C24H26N4Ni2O16 (space group P-1) / r²SCAN+rVV10 / G-modulus: 7.0 GPa / tensile modulus: 18.8 GPa / Poisson's ratio ν: 0.34 / crystallographic density Dx: 1.83 g/cc / bulk modulus (K): 15.1 GPa / universal elastic anisotropy index: 6.9
Ag3Au8Al2 (space group P2/m) / DFT-r2SCAN / avg. Im ε_inter for λ from 800 to 2500 nm: 41
CaCoP (space group P4/nmm) / r²SCAN+rVV10 / net magnetization: 0.17 μ_B/atom
LiRuO4 (space group Cmcm) / DFT-r2SCAN / interband ε2 at 0.5 eV: 0.91 / interband ε2 at 0.75 eV: 0.03 / interband ε2 at 1 eV: 0.00 / interband ε2 at 1.25 eV: 0.00 / interband ε2 at 1.5 eV: 0.00 / interband ε2 at 2 eV: 0.24
barium hexafluorogermanate (space group R-3) / r²SCAN + SOC / band gap Eg including spin-orbit coupling (r2SCAN): 7.21 eV
Ir2Si (space group Pnma) / DFT-r2SCAN / bulk elastic modulus: 303 GPa
Y4Ag3Sn (space group I4/mmm) / DFT-r2SCAN / CIELAB lightness L*: 74 / CIELAB a*: 0.00 / b* coordinate in CIELAB colour space: 8 / C*ab: 8
Ba4PbTeBr2 (space group P2/m) / r²SCAN+rVV10 / worst-axis resistivity scaling figure of merit ρ0 × λ: 269 ×10⁻¹⁶ Ω m²